At the GGA-PBE level, the (112̄0) surface of rhombohedral barium zirconium oxide (BaZrO₂) [No. 160] (5.6 Å thick) shows an ionization potential (IP) of 2.15 eV.